NH₂/NH-terminated amorphous Si₃N₄ (4.3 NH₂/nm², 4.3 NH/nm²), reaction N-H* + MoCp2H2 → N-MoH(C5H5)2* + H2 (MoCp2H2 = bis(cyclopentadienyl)dihydridomolybdenum), 1.16 nm² supercell
functional: rev-vdW-DF2//r2SCAN+rVV10
remark: not checked against measurements; its edge-sharing tetrahedra may be unusually reactive; one patch of a glass that a learned potential made; the slab has a lower form
ΔE_rxn (separated reactants → adsorbed products): 0.05 eV
reaction energy between isolated reactants and isolated products: 0.16 eV
reaction energy from the separated reactants to the separated products, with the surface annealed: -0.05 eV
energy cost of desorbing the volatile by-product: 0.11 eV

MoSi₂(s) formation via Mo(PF₃)₆(g) + 4 SiH₃Cl(g) → MoSi₂(s) + 6 PF₃(g) + 2 SiCl₂(g) + 6 H₂(g)
functional: RPBE//rev-vdW-DF2
remark: this method missed its lab check, putting depositions too far uphill
electronic contribution to the reaction energy: 3.01 eV
Gibbs reaction energy at 200 °C, all gases at 1 bar each: -3.78 eV
Gibbs reaction energy at 300 °C, all gases at 1 bar each: -5.04 eV
Gibbs reaction energy at 400 °C, all gases at 1 bar each: -6.30 eV

gas-phase ion-pair formation e⁻ + TiEtCl → TiEt⁺ (rearranged) + Cl⁻ + e⁻
functional: CCSD(T)//ωB97X-D3(BJ)
remark: not checked against measurements
thermochemical threshold at 0 K: 7.61 eV

(101) face of alpha-cristobalite SiO₂ carrying 4.9 hydroxyls per square nanometre as single silanols, Al atom (bonded to 3 C, and to O of the surface) of intact adsorbed AlMe3, surface coverage 0.61 nm⁻²
functional: r2SCAN ΔSCF on r2SCAN+rVV10 geometries
remark: not checked against measurements
XPS chemical shift of Al 2p3/2 with respect to Al bound to 3 C in gaseous trimethylaluminium: -1.32 eV
initial-state part of the Al 2p3/2 shift (relative to Al bonded to 3 C in gaseous AlMe3): -0.47 eV
final-state (screening) part of the Al 2p3/2 shift (relative to Al bonded to 3 C in gaseous AlMe3): -0.85 eV

Os lattice-matched in-plane to an Pt(111) substrate, 1-ML overlayer
functional: r2SCAN+rVV10
remark: the slab's magnetism may be an artefact
E_vac − EF: 5.71 eV
nearest-neighbor distance from the first layer to substrate Pt: 2.65 angstrom
mean Bader charge per first-layer atom: 0.10 e
magnitude of the Hirshfeld spin moment per top-layer atom: 0.00 μ_B
d-band center of the top layer relative to the Fermi level: -1.67 eV

HCO adsorbed on Mo(110) already carrying 8.9 Cl adatoms per square nanometre, surface cell area 1.12 nm²
functional: r2SCAN+rVV10//rev-vdW-DF2
remark: the same calculation in rev-vdW-DF2 missed its lab check on clean surfaces
formation energy relative to CH₄(g), H₂O(g) and H₂(g): 1.75 eV
weakening of adsorption relative to the clean surface (positive if weaker): 1.50 eV

wurtzite GaN (P63mc), Fe on Ga's site next to a vacancy of Ga, charge -2, spin 3, about C1 symmetry, nucleus: Ga with 4 N at 1.93 to 1.95 Å, 3.21 Å from the atom with the most spin
functional: r2SCAN on HSE06 geometries
e²qQ/h for ⁶⁹Ga: -3.84 MHz
Voronoi atomic spin population ρ: 0.009 electrons

additional Cu atom in BPSG containing three B and two P atoms for every 14 Si atoms, defect charge -1, EF at mid-gap, mean over cells (lowest-energy site in each)
functional: HSE06 on r2SCAN geometries
remark: not checked against measurements; the glass is a bond-switching model
incorporation energy relative to an isolated Cu atom: 0.09 eV

amorphous WO₃ with an OH density of 4.1 nm⁻², as a model of native W oxide, reaction O-H* + HfCp2Cl2 → O-Hf(C5H5)2Cl* + HCl (HfCp2Cl2 = dichlorobis(cyclopentadienyl)hafnium), 1.46 nm² supercell
functional: rev-vdW-DF2//r2SCAN+rVV10
remark: r2SCAN+rVV10 missed its lab check on barriers; a lower path may exist; a structure isn't fully relaxed; one patch of a glass that a learned potential made
surface reaction barrier starting from the adsorbed state: 0.67 eV
TS energy relative to separated reactants: -0.22 eV

free-standing (001) slab of polar orthorhombic (Pca21) HfO₂ with 4 cation layers, polar c axis, bare surfaces, positive and negative faces defined by the polarization before relaxation
functional: r2SCAN+rVV10
remark: this method missed its lab check; the film left that phase as it relaxed, and what it became depends on the search
interlayer relaxation between cation layers 1 and 2 relative to the bulk (numbered from the positive polar surface): 8.7 %
interlayer relaxation between cation layers 2 and 3 relative to the bulk (numbered from the positive polar surface): 10.6 %
interlayer relaxation between cation layers 3 and 4 relative to the bulk (numbered from the positive polar surface): 8.7 %

gas-phase dissociative electron attachment e⁻ + AlMe2(NEt2) → AlMe2 + NEt2⁻
functional: B2GP-PLYP-D3(BJ)//ωB97X-D3(BJ)
remark: not checked against measurements
thermochemical threshold at 0 K: 3.37 eV

AlEt3 adsorbed on bare rutile SnO2(110), adsorbed without dissociation, 0.78/nm²
functional: r2SCAN+rVV10
remark: the gap nearly closes, so it's sensitive to the cell and method; at best metastable, as a reacted form is lower in r2SCAN+rVV10
nonlocal dispersion contribution to the adsorption energy: -0.61 eV

Co adatom on Pt(111)
functional: PBEsol
remark: the same calculation in r2SCAN+rVV10 missed its lab check on metal adatoms
Eb of the adatom relative to the free atom (negative = bound): -4.478 eV

4H-SiC, W at the Si position, 4H polytype, charge +1, spin 1/2, on the quasi-cubic site of Si, about Cs symmetry, nucleus: C with 3 Si at 1.89 to 1.91 Å and 1 W at 2.01 Å, 2.01 Å from the atom with the most spin
functional: PBEsol on HSE06 geometries
carbon-13 contact hyperfine coupling: -12.2 MHz
b(¹³C) (where A∥ = a + 2b): 1.69 MHz
Voronoi atomic spin population ρ: 0.033 electrons

gas-phase DEA channel Ru(OH)₃ + e⁻ → Ru(OH)₂⁻ + OH
functional: ωB97M-V//ωB97X-D3(BJ)
remark: not checked against measurements
thermochemical threshold at 0 K: 1.47 eV

N dopant at the O site of amorphous Ga-Zn-O with cation ratio Ga:Zn = 1:2, O site with Zn nearest neighbors at 1.96, 1.97, 1.99 and 2.00 Å before doping, EC − EF = 0, energies referred to ½N₂ and ½O₂
functional: DD-PBE0
remark: a learned potential made the glass; not checked against measurements, and a related check on crystals missed; a single hole may be bound too weakly; one site in one model
formation energy in charge state 0: 4.79 eV

near-interface P_Si defect on a Si DB site (three N neighbors) in the SiO₂/Si₃N₄ stack, within non-crystalline Si₃N₄, 2.0 Å from interface no. 1
functional: TASK
remark: one site in one model; shallow levels aren't counted
stable charge state q for any EF in the a-Si₃N₄ gap: 0.00 e

tetragonal ZrO₂, P at the O position
functional: DD-RSH-CAM
closest phosphorus–oxygen distance, charge state +7: 1.65 angstrom
displacement of P from the lattice site in charge state +7: 1.65 angstrom
closest phosphorus–zirconium distance, charge state -1: 2.41 angstrom
displacement of P from the lattice site in charge state -1: 0.29 angstrom

amorphous gallium-zinc oxide (1:5 Ga:Zn), O atom (bonded to 1 Ga and 3 Zn; 3.26 Å from the defect) at interstitial H (charge -1; as H on metal; nearest metals Zn at 1.6 Å, Zn at 1.7 Å, Zn at 3.2 Å, Zn at 3.2 Å and Zn at 3.2 Å)
functional: r2SCAN
remark: not checked against measurements; a learned potential made the glass; usually not the lowest form at this charge; without the cell's charged background, about 0.2 eV higher per unit of positive charge; with the core hole its sign may differ
initial-state ΔBE(O 1s) vs. the O mean in the defect-free film: 0.12 eV
initial-state ΔBE(O 1s) vs. the same atom without the defect: -0.25 eV

aqueous cleavage of the Si-Si bond of SiH3-SiH3 (a cluster model of silicon) by HF with acetic acid, direct reaction with 1 M pre-associated etchant without forming an adduct, 3 extra explicit solvent waters
functional: DLPNO-CCSD(T)/CBS//B3LYP-D4 plus ωB97M-V/SMD solvation
remark: this method missed its lab check
ΔG‡ at 25 °C (maximum rise in G from the reactants or any prior minimum): 114.0 kJ mol⁻¹
log10 k (Eyring, per bond, k in s⁻¹, 25 °C, 1 M preassociated etchant): -7.2

clean Si(001)-(2×1) surface, gain peak (mostly the antisymmetric Ge-H stretch of GeH3 bonded to Si) in the infrared difference spectrum (after less before, reacting groups only, field normal to the surface, 20 cm-1 line width) of the step GeH4(g) → GeH3* + H* (at the two atoms of one dimer (bare Si and bare Si)), cell area 2.4 nm²
functional: r2SCAN+rVV10
remark: the product may have lower forms
ν̃_harm: 2153 cm-1

wurtzite GaN with titanium substituted on 18.8% of cation sites and a compensating cation-vacancy concentration of 6.25% of cation sites, stress-free, single Ga₃₆Ti₉N₄₈ special quasirandom structure, collective polarization reversal through the hexagonal-BN-like intermediate
functional: r2SCAN
remark: the same calculation in r2SCAN+rVV10 missed its lab check; real films switch at far lower fields
Ec,int from the path's maximum slope, forward direction: 30.6 MV/cm
theoretical intrinsic coercivity from the steepest slope of the polarization-reversal path, backward: 18.9 MV/cm

[MoO₂Cl₂···C₆H₅OH]‡ transition state on the gas-phase pathway to MoO₂(OC₆H₅)Cl + HCl, singlet path; second reactant: a molecular model of a phenolic hydroxyl; surface modeled: an oxidised carbon mask, or a resist
functional: ωB97X-D3(BJ)
H-Cl distance (forming bond): 1.47 angstrom
Mayer bond order of the incipient H···Cl bond: 0.61

amorphous InGaZnO4, O atom (neighbours Ga at 1.90 Å (which has 4 O), In at 2.12 Å (5 O), In at 2.30 Å (5 O), In at 2.59 Å (6 O); 3.93 Å from the defect) at an O vacancy (charge +2; the missing O was bonded to 1 In, 1 Ga and 1 Zn; nearest metals In at 2.2 Å, Ga at 2.4 Å, Zn at 2.7 Å, Zn at 2.8 Å and In at 3.2 Å), 1 eV broadening, energy scale calibrated to ZnO's measured peak
functional: r2SCAN with a full core hole
remark: not checked against measurements; a learned potential made the glass
oxygen K-edge photoabsorption cross section at peak 1 of 2: 1.42 Mb
X-ray absorption cross-section σ at the 2nd of 2 O K-edge peaks: 0.79 Mb

Zr-doped SrTiO₃ perovskite (1 Zr replacing Ti per 4 f.u.), coherent epitaxial (001) film on SrMoO₃ substrate, space group P1, axes apc ≤ bpc
functional: LDA
remark: not checked against measurements; for one orientation of the dopants
lattice parameter a: 3.919 angstrom
cell parameter along the b axis: 3.919 angstrom
length of lattice vector c: 3.922 angstrom
cell volume per formula unit: 60.23 Å³
average bond angle at anions shared by neighboring octahedra: 165.0 deg
maximum deviation of the cell angles from 90°: 0.2 deg

gas-phase reaction e + SnCl₂(NH₂) → SnCl(NH₂) + Cl⁺ + 2e
functional: r2SCAN-D4//ωB97X-D3(BJ)
remark: not checked against measurements
thermochemical threshold at 0 K: 15.16 eV

Al on W's site in a stack of monoclinic HfO2(010) between W(110) electrodes with 5.6 more O per nm², in the electrode's outer plane at interface 1, at a site bonded to 1 O + 10 W, 9.4×10¹³ per cm²
functional: PBEsol
remark: one site in one model; not checked against measurements
formation energy at the electrode's Fermi level (against fcc Al and bcc W): -0.67 eV

the gas-phase dissociation Fe(CO)3(PH3)⁻ → Fe(CO)2(PH3)⁻ + CO
functional: ωB97M-V//ωB97X-D3(BJ)
remark: not checked against measurements; the double hybrid and the other functionals disagree; a ground state's spin is unsure
dissociation energy at 0 K: 1.96 eV

clean AlN(101̄0) surface, surface Al atom (bonded to 3 N, and to Cl of the adsorbate; 0.1 Å above the adsorbate-free surface's top heavy atom) beside the adsorbed product of the step MoO2Cl2 → MoO2Cl* + Cl*, surface coverage 1.08 nm⁻²
functional: HSE06 ΔSCF on r2SCAN+rVV10 geometries
remark: its lab check passed, but had no case like this; the product may have lower forms
Al 2p3/2 CLS relative to the substrate component: 1.01 eV

the transition state in the aqueous oxidation of the Si-Si bond of SiH(SiH3)2-SiH3 (a cluster model of silicon) by H2O2 with HCl, 3 further explicit waters, etchant at 1 mol/L, its parts already together, one-step oxidation; at this point: 2 Si-O bonds form, Si-Si breaks, O-O breaks and H transfer
functional: B3LYP-D4/C-PCM
Si–Si(leaving group) distance: 2.457 angstrom
magnitude of the unstable-mode frequency: 605 cm-1
Si-O distance (forming bond): 2.616 angstrom
∠(incoming group···central atom–leaving group): 49 deg

CH₃N(C)CH₃* → N(CH₃)₂* + C* on Al/Rh-terminated RhAl(110)
functional: RPBE//rev-vdW-DF2
forward activation barrier from the adsorbed reactant: 1.91 eV

gas-phase dissociation BMe2(OAc) → BMe(OAc) + CH3
functional: r2SCAN-D4//ωB97X-D3(BJ)
remark: not checked against measurements
bond cleavage energy at 0 K: 3.22 eV